Calculated properties

clean copper (111) surface, ordered monolayer of the phosphonic acid C11H26NO3P (R-PO(OH)2 → RPO3H* + ½ H2, R = 11-aminoundecyl) by rev-vdW-DF2 (remark: not checked against measurements; a small difference, which magnifies errors) => reaction energy per additional molecule as coverage goes from 3.64 to 4.55 nm⁻² (negative if favourable) -2.3 eV, reaction energy per additional molecule as coverage goes from 4.55 to 5.21 nm⁻² (negative if favourable) -2.2 eV